First-principles data

We ran r2SCAN+D3(BJ) on C14H4S12 (space group P-1) (at 6 GPa) (remark: without LO-TO splitting) and found that its highest zone-center phonon is 3201 cm⁻¹.
We ran rVV10 on C20H8Br2Mn2O8S2 (space group P-1) (remark: without LO-TO splitting) and found that its highest zone-center phonon is 3154 cm⁻¹.